Compound & Symmetry & Case & Functional & Remark & Result \\
\hline
KUF6 & R-3, no. 148 & (11-20)-oriented surface, d_slab = 7.7 Å & PBEsol & - & mean nearest-neighbour distance 2.141 angstrom; geometric slab thickness excluding atomic radii 7.193 angstrom; minimum distance between any two atoms 2.037 angstrom \\
MoPt5 & Cmmm & (010) surface, 5.9 Å film & r2SCAN & - & mean nearest-neighbour distance 2.701 angstrom; geometric slab thickness excluding atomic radii 3.730 angstrom; minimum distance between any two atoms 2.701 angstrom \\
AgCu2Al4 & I4mm, no. 107 & (1 0 0)-oriented surface, d_slab = 6.9 Å & PBEsol & doubtful: the cell's symmetry or starting geometry may have kept it from a lower structure & mean nearest-neighbour distance 2.573 angstrom; geometric slab thickness excluding atomic radii 6.912 angstrom \\
PtCu4 & I4/mmm & (110) surface, 3.9 Å film & r2SCAN & - & mean nearest-neighbour distance 2.439 angstrom; geometric slab thickness excluding atomic radii 1.968 angstrom; minimum distance between any two atoms 2.396 angstrom \\
InAl4N2P3 & R3m, no. 160 & (11-20)-oriented surface, d_slab = 5.5 Å & HSE06 & - & mean nearest-neighbour distance 2.053 angstrom; geometric slab thickness excluding atomic radii 4.368 angstrom; minimum distance between any two atoms 1.790 angstrom \\
ZrIrSi & Pnma, no. 62 & (1 0 0)-oriented surface, d_slab = 9.8 Å & r2SCAN & - & mean nearest-neighbour distance 2.505 angstrom; geometric slab thickness excluding atomic radii 9.385 angstrom; minimum distance between any two atoms 2.307 angstrom \\
Cd4AsSe2I & I-42m & (100) surface, 6.2 Å film & HSE06 & - & mean nearest-neighbour distance 2.565 angstrom; geometric slab thickness excluding atomic radii 4.209 angstrom; minimum distance between any two atoms 2.463 angstrom \\
mercuric selenide & Pmn21, no. 31 & (1 1 0)-oriented surface, d_slab = 7.8 Å & PBEsol & - & mean nearest-neighbour distance 2.566 angstrom; geometric slab thickness excluding atomic radii 7.684 angstrom; minimum distance between any two atoms 2.476 angstrom \\
TiAlN & I-4m2 & (100) surface, 4.2 Å film & r2SCAN & - & mean nearest-neighbour distance 1.984 angstrom; geometric slab thickness excluding atomic radii 2.476 angstrom; minimum distance between any two atoms 1.968 angstrom \\
Ru3Ga2Al & Cmmm, no. 65 & (0 1 0)-oriented surface, d_slab = 19.0 Å & r2SCAN & - & mean nearest-neighbour distance 2.574 angstrom; geometric slab thickness excluding atomic radii 16.96 angstrom; minimum distance between any two atoms 2.555 angstrom \\
Sb3AsSe6 & P21/m, no. 11 & atomically thin sheet, 2 ML & HSE06+D3 & - & mean nearest-neighbour distance 2.559 angstrom; z_max − z_min of the atomic positions 22.17 angstrom; mean interlayer distance 11.62 angstrom \\
PbF3 & - & (001) slab, approx. thickness 9 Å, Br instead of the outermost F & PBEsol & - & mean nearest-neighbour distance 2.197 angstrom; nearest-neighbor distance between a substituted site and the rest of the film 2.545 angstrom \\